Calculated properties

formula	space group	case	theory	remark	result
BeS	No. 186	-	r2SCAN	without LO-TO splitting	highest-frequency Γ mode without LO–TO splitting 673 cm⁻¹
Au₃ScO₆	No. 2	-	r2SCAN + spin-orbit coupling	The undoped crystal's own electrons and holes change the coefficient by 10 μV/K or more up to 10¹⁸ per cm³ at 900 K, and the second set's often at heavier doping and lower temperature too. Those values hang on the gap, and on giving electrons and holes the same relaxation time. r2SCAN usually makes a gap too narrow. HSE06 gives these bands a gap of 2.52 eV	electrical conductivity per relaxation time σ/τ of the undoped material at 600 K 7e-05 ×10¹⁸ per Ω m s; electrical conductivity per relaxation time σ/τ of the undoped material at 900 K 0.0071 ×10¹⁸ per Ω m s
wolframite-type GaNbO₄	-	p-type conduction	HSE06 + spin-orbit coupling	-	S (300 K, doping 1e+18 cm⁻³) 738 uV/K; S (300 K, doping 1e+19 cm⁻³) 540 uV/K; S (300 K, doping 1e+20 cm⁻³) 344 uV/K; S (300 K, doping 1e+21 cm⁻³) 164 uV/K
Ag₂MgGeTe₄	No. 121	-	r2SCAN+rVV10	-	highest phonon frequency ω_max 260 cm⁻¹; highest zone-center longitudinal optical phonon frequency 260 cm⁻¹; average phonon wavenumber 121 cm⁻¹; Debye temperature from the mean phonon frequency 232 K; width of the widest forbidden frequency range between phonon bands 52 cm⁻¹; zero-point energy (ZPE) 22.5 meV per atom